Simulation summary

compound, space group, method, remark, electron effective mass [m₀]
Cd2Hg3ZnS6, Cm, GAM, -, 0.08
Be2Si2PAs3, C2, r²SCAN+D4, -, 0.38
Ga2AlP2As, P3m1, r²SCAN+D3(BJ), -, 0.37
Mg2ZnHgS4, P-42m, GGA-PBEsol, -, 0.18
Zn4SSeTe2, I-42m, TASK, -, 0.19
Sr3CaH8, I4/mmm, r²SCAN+D3(BJ)-ATM, -, 0.52
RbCsMgCl4, I4mm, r2SCAN meta-GGA, -, 0.41
Ca4P2IBr, P2/m, HSE06 hybrid DFT, doubtful, 0.45
filled β-cristobalite-type CsTaN2, -, LAK, -, 0.42
MgGe4O9, C2, r2SCAN meta-GGA, -, 0.33
ScWN3, Pmc21, rev-vdW-DF2, -, 0.58
CsLiTe, P4/nmm, r2SCAN meta-GGA, doubtful, 0.73
TlSnF3, R-3, r²SCAN+rVV10, -, 0.83
MgZn4Se2STe2, Cm, r2SCAN meta-GGA, -, 0.15
Ag2AsPN4, I-4, vdW-DF3-opt1, -, 0.29
calcium trisulfide, Aea2, HSE06 hybrid DFT, -, 0.74
Na2InAlSe4, I-4, r2SCAN meta-GGA, -, 0.26
MgPb2Zn2S5, R3m, GGA-PBEsol, -, 0.25
TiSeHI, R3m, DFT-LDA, -, 0.79
Tl2HfZrS4Cl2, Pm, r²SCAN+SOC, doubtful, 0.95
NaZrO3, C2/m, HSE06 hybrid DFT, doubtful, 1.20
Cs2ZnTiTe4, I-42m, r2SCAN meta-GGA, -, 1.25
Sr3SSe2, Immm, GGA-PBEsol, doubtful, 0.38
BaLaAgS3, Cmcm, r2SCAN meta-GGA, -, 0.82
Zr3Si3N8, R-3m, optB86b-vdW, -, 0.52
Pb4Be2S3Se3, C2/m, HSE06 hybrid DFT, -, 0.25
Hf2PtNiGe2, R3m, GGA-PBEsol, -, 0.78
Ca2HgF6, Immm, r2SCAN meta-GGA, -, 0.70
RbCsAgAu3P2, Cm, r2SCAN meta-GGA, doubtful, 0.24
MgCdZnTeSe2, Pm, r²SCAN+rVV10, -, 0.14
GeTiO3, P21/m, r²SCAN+rVV10, doubtful, 1.79
LiInS2, P-4m2, PBEsol+D3(BJ), -, 0.22